Calculated properties

compound  space group  case  theory  result
Bi3SbTe4S2  Pm  -  HSE06+D3(BJ)  conduction-band effective mass 0.09 m_0
MgCuGaSe3  Cm  -  r2SCAN  mean atomic volume 23.3 Å³ per atom
BaSi6N8O  Imm2  -3.6% isotropic strain within the (001) plane  HSE06  calculated direct band gap 5.816 eV
TlGa4AlP6  P3m1  -  PET-OMat-S (machine-learned potential)  bulk modulus 70 GPa